Calculated properties

Task: estimate the rev-vdW-DF2 result for adsorbed N<sub>2</sub>H<sub>4</sub> on a molybdenum (321) surface already covered with 1.2 ethylbenzene molecules per square nanometer (1.67 nm² cell, PhEt: ethylbenzene).
Answer: shortest bond from adsorbate N to surface Mo 2.28 Å, longest N-H bond length within the adsorbate 1.04 Å and N-N bond length within the adsorbate 1.47 Å